DFT results

With r²SCAN shifted to the HSE06 gap, we obtain for monoclinic CuCrTiS4 (P2, No. 3) a theoretical absorption onset energy minus bandgap of 0.13 eV, an energy at which direct absorption first reaches 10 per micrometre of 1.49 eV, an α_dir(589 nm) of 39 per μm and an ideal solar cell efficiency η (thickness L = 0.5 μm, direct absorption) of 28.1 %.

With r²SCAN+rVV10 shifted to the HSE06 gap, we obtain for Ba3GdTiS6 (R-3c) a theoretical absorption onset energy minus bandgap of 0.12 eV, an energy at which direct absorption first reaches 10 per micrometre of 2.81 eV, an α_dir(589 nm) of 0.00 per μm and an ideal solar cell efficiency η (thickness L = 0.5 μm, direct absorption) of 15.8 %.